First-principles data

Formula & Space group & System & Functional & Remark & Surface energy [J/m²] \\
\hline
Y$_{2}$Mg$_{6}$Ca(11$\bar{2}$0) surface & P6/mmm & 13.5 Å film & MACE-MPA-0 (machine-learned potential) & - & 0.8 \\
CuScY(110) surface & I4mm & 11.7 Å film & PET-OMat-S (machine-learned potential) & - & 0.9 \\
RbCsHOCl(010) surface & Cm & 8.6 Å film & N12 & doubtful: it includes the strain energy of another functional's geometry & 0.1 \\
Zn$_{3}$Au$_{2}$Ni(101) surface & P4/mmm & 8.6 Å film & DFT (PBEsol) & - & 1.4 \\
AgAuTiMg(110) surface & F$\bar{4}$3m & 4.6 Å film & r2SCAN meta-GGA & - & 1.2 \\
BaCuGa2 & Cmcm & (110) surface, 7.8 Å film & HSE06 hybrid DFT & doubtful: it includes the strain energy of another functional's geometry & 0.9 \\
CoRh$_{8}$(001) surface & I4/mmm & 3.7 Å film & r2SCAN meta-GGA & not the ground state; doubtful: it includes the strain energy of another functional's geometry & 2.4 \\
SrAg2GaSn & Imm2 & (010) surface, 4.5 Å film & vdW-DF3-opt2 & doubtful: it includes the strain energy of another functional's geometry & 0.8 \\
ZrHf$_{3}$Mg$_{3}$(0001) surface & P6$_{3}$/m & 9.9 Å film & r2SCAN meta-GGA & - & 1.4 \\
Cu3Si & P63/mmc & (0001) surface, 6.1 Å film & DFT-LDA & doubtful: it includes the strain energy of another functional's geometry & 1.5 \\
PdSrSb(100) surface & I4$_{1}$md & 9.0 Å film & r2SCAN meta-GGA & - & 0.9 \\
Zn$_{4}$AuPd$_{3}$(110) surface & P4/mmm & 10.2 Å film & DFT (PBEsol) & - & 1.4 \\
Mo$_{2}$C (molybdenum hemicarbide) & Pbcn & (110) surface plane, 11.1 Å film & HISS & doubtful: it includes the strain energy of another functional's geometry & 3.2 \\
RhYGe(110) surface & Pnma & 9.1 Å film & r2SCAN+SOC & doubtful: it includes the strain energy of another functional's geometry & 1.8 \\
AgAuSr(11$\bar{2}$0) surface & P$\bar{6}$m2 & 7.1 Å film & rMS-RPBEl & doubtful: it includes the strain energy of another functional's geometry & 0.7 \\
In$_{2}$Zr$_{6}$N(111) surface & Fm$\bar{3}$m & 5.1 Å film & DFT (PBEsol) & - & 1.7 \\